BCl3 (boron trichloride) (space group P63/m), at a pressure of 8 GPa by HSE06+BSE => exciton binding energy (lowest direct state) 1.658 eV, index of refraction at 589 nm (excitons included) 1.985
tetragonal yttrium niobate by HSE06+BSE => exciton binding energy (lowest direct state) 0.951 eV, lowest bright exciton energy 4.891 eV, strong-absorption edge at α = 10 × 10⁴ cm⁻¹ 5.127 eV, R at 589 nm 14.11 %, n(589 nm) 2.203